Computed values

HgPdO2 (Pmna)
functional: HSE06@PBE
theoretical bandgap: 1.2 eV

TaNbSe2Te2 (#187)
functional: LDA (VWN)
theoretical bandgap: 0.0 eV

BiSbSTe2, nanosheet
functional: HSE06@PBE
theoretical bandgap: 1.3 eV

NbNi9Al2 (P4/mmm), -1.5% uniaxial strain along [100]
functional: optB88-vdW
theoretical bandgap: 0.0 eV

Re5Ni (#65), at 7.5 GPa
functional: DFT-PBEsol
theoretical bandgap: 0.0 eV

InGaNAs (P3m1)
functional: optB88-vdW
remark: doubtful: so small a gap may close between the k-points
theoretical bandgap: 0.0 eV

PbCaRu2O6 (#121)
functional: DFT-HSE06
theoretical bandgap: 0.0 eV

SnGeSe2 (#26), -0.75% biaxial strain in the (001) plane
functional: rev-vdW-DF2
theoretical bandgap: 0.5 eV